DFT results

- cubic yttrium oxide in Ia-3, nickel substitutional on yttrium (Ni_Y), charge -1, spin 1, on the Y site with 6 O at a mean 2.28 Å, about S6 symmetry, nucleus: Ni with 6 O at 2.24 Å, part of the defect and with the most spin: DD-PBE0 on HSE06 geometries (remark: transition-metal guests' couplings missed their lab check; much of the isotropic part may be the PAW potential's error; the orbital term is left out, and may be large) isotropic ⁶¹Ni hyperfine coupling a 75.0 MHz